Task: estimate the r2SCAN+rVV10 result for the band of the O-H stretch of weakly hydrogen-bonded OH bonded to Si (one mode per cell) at the reacting site before the step O-MoCl4* + H2O → O-MoCl3(OH)* + HCl (earlier: MoCl5 binds at O-H and loses Cl as HCl) on (101) surface of α-cristobalite SiO2 with 4.9 Q³ silanols/nm² (1.6 nm² cell).
Answer: d_avg of the bonds involved in the stretching mode 0.969 Å, k∥ (Cartesian, interatomic, along the bond) 47.0 eV/Å² and H···O hydrogen-bond length 2.28 Å

Q: What does rev-vdW-DF2 give for the band of the symmetric C-H stretch of CH2 bonded to two C (one mode per cell) at the reacting site after the step O-H* + Si(nPr)Cl3 → O-Si(nPr)Cl2* + HCl on hydroxylated α-Al2O3(0001) (15.3 bridging OH/nm²) (1.4 nm² cell) (remark: the product may have lower forms)?
A: The d_avg of the bonds involved in the stretching mode is 1.104 Å.

Task: estimate the DFT (PBEsol) result for the band of the antisymmetric B-Cl stretch of Cl bonded to B (one mode per cell) at the reacting site after the step BCl3(g) → BCl2* + Cl* (at two bonded surface atoms (bare Si and bare Si)) on otherwise hydrogen-covered silicon (110) face (1.3 nm² cell) (remark: the product may have lower forms).
Answer: d_avg of the bonds involved in the stretching mode 1.746 Å

Task: estimate the rev-vdW-DF2 result for the band of the O-H stretch of weakly hydrogen-bonded OH bonded to two Zn (one mode per cell) at the reacting site after the step O-H* + TiCl4 → O-TiCl3* + HCl on a-InGaZnO4 (6.9 OH/nm²) (1.2 nm² cell) (remark: one small patch, and a learned potential made the glass; the product may have lower forms).
Answer: d_avg of the bonds involved in the stretching mode 0.974 Å

Q: What does r2SCAN+rVV10 give for the band of the symmetric Hf-O stretch of OH bonded to two Hf (mixed with the symmetric Hf-O stretch of O bonded to two Hf; 3 modes per cell) at the reacting site before the step (O)2HfCl2* + H2O → (O)2HfCl(OH)* + HCl (earlier: HfCl4 binds at O-H and loses Cl as HCl, then the grafted group loses Cl as HCl to another O-H) on hydroxylated m-HfO2(-111) with 2.3 terminal and 2.3 bridging OH groups per nm² (1.3 nm² cell)?
A: The d_avg of the bonds involved in the stretching mode is 2.128 Å and the k∥ (Cartesian, interatomic, along the bond) is 5.9 eV/Å².

Task: estimate the DFT (PBEsol) result for the band of the free N-H stretch of hydrogen-bonded NH2 bonded to Si (the higher in wavenumber of 2 such; one mode per cell) at the reacting site before the step N-H* + N-Hf(NH2)3* → (N)2Hf(NH2)2* + NH3 (earlier: HfCl4 binds at N-H and loses Cl as HCl, then NH3 replaces the grafted group's Cl with NH2, releasing HCl (three times)) on β-Si3N4(0001) covered with NH2 (6.0 nm⁻²) and NH (6.0 nm⁻²) (1.5 nm² cell).
Answer: d_avg of the bonds involved in the stretching mode 1.023 Å

Q: What does r2SCAN+rVV10 give for the band of the antisymmetric Ti-N stretch of N bonded to two C, Ir and Ti (mixed with the skeletal bend at N bonded to two C, Ir and Ti; one mode per cell) at the reacting site after the step Ti(NMe2)4 → Ti(NMe2)3* + NMe2* on pristine Ir(111) (1.0 nm² cell) (remark: the product may have lower forms)?
A: The d_avg of the bonds involved in the stretching mode is 2.032 Å, the k∥ (Cartesian, interatomic, along the bond) is 10.3 eV/Å² and the contrib. of named motion to band is 42 %.

Q: What does rev-vdW-DF2 give for the band of the symmetric Ru-C stretch of C bonded to two C and three Ru (mixed with the Ru-C stretch of CH bonded to two C and Ru; one mode per cell) at the reacting site after the step C5H5* → C5H4* + H* (earlier: Cp is adsorbed alone) on pristine Ru(0001) (1.0 nm² cell) (remark: the product may have lower forms)?
A: The d_avg of the bonds involved in the stretching mode is 2.255 Å.